Simulation summary

Within DFT (r2SCAN), tetragonal ordered Mg₀.₅Zn₀.₅Hf in #99 (remark: doubtful: two programs disagree under PBEsol) is found to have a bulk resistivity × MFP, c direction of 15.41 10⁻¹⁶ Ω m².

Sc2InS in R3m was studied in DFT (r2SCAN), where its bulk resistivity × MFP, c direction equals 35.61 10⁻¹⁶ Ω m².

cubic Sr₃InO in #221 ((001) in-plane biaxial strain of +2%) was studied in DFT (r2SCAN), where its bulk resistivity × MFP, c direction equals 16.73 10⁻¹⁶ Ω m², its energy relative to the unstrained structure equals 0.712 meV atom⁻¹ and its half-trace of the in-plane stress tensor (compression negative) equals 0.441 GPa.

Within DFT (r2SCAN), hexagonal MgRh₅ in #189 is found to have a bulk resistivity × MFP, c direction of 12.73 10⁻¹⁶ Ω m².

tetragonal CdSc₂ZrO in #123 (lattice parameters set to MgSc₂ZrO values) was studied in DFT (r2SCAN), where its bulk resistivity × MFP, c direction equals 12.88 10⁻¹⁶ Ω m².

Within DFT (r2SCAN), tetragonal BaCoRhGe₂ in #119 is found to have a bulk resistivity × MFP, c direction of 23.94 10⁻¹⁶ Ω m².

Within DFT (r2SCAN), MoNb2CN2 in I4/mmm is found to have a bulk resistivity × MFP, c direction of 11.16 10⁻¹⁶ Ω m².

Hf3RuZn2 in P4/mmm was studied in DFT (r2SCAN), where its bulk resistivity × MFP, c direction equals 31.85 10⁻¹⁶ Ω m².

Within DFT (PBEsol), tetragonal Au₂AgSb₂Sn in #115 is found to have a bulk resistivity × MFP, c direction of 14.28 10⁻¹⁶ Ω m².

Within DFT (r2SCAN), tetragonal CaPt₂B₂C in #139 is found to have a bulk resistivity × MFP, c direction of 29.91 10⁻¹⁶ Ω m².

Ti2AgPtGa2 in P-6m2 was studied in DFT (r2SCAN), where its bulk resistivity × MFP, c direction equals 4.721 10⁻¹⁶ Ω m².

trigonal TiPtZn in #164 was studied in DFT (r2SCAN), where its bulk resistivity × MFP, c direction equals 35.67 10⁻¹⁶ Ω m².